With r2SCAN, we obtain for an O atom (neighbours Ga at 1.85 Å (which has 4 O), In at 2.07 Å (4 O), In at 2.16 Å (5 O); 2.84 Å from the defect) at an O vacancy (charge +2; the missing O was bonded to 1 In, 1 Ga and 1 Zn; nearest metals Ga at 1.8 Å, Zn at 1.8 Å, In at 2.2 Å, Zn at 2.8 Å and Zn at 3.3 Å) in a-InGaZnO₄ at a low density of 5.53 g/cm³ (remark: not checked against measurements; a learned potential made the glass; without the cell's charged background, about 0.2 eV higher per unit of positive charge; with the core hole its sign may differ) an initial-state O 1s core-level binding energy shift relative to the O average in the defect-free film of 0.04 eV and an O 1s BE shift (initial state only, same atom, defective minus pristine) of 0.42 eV.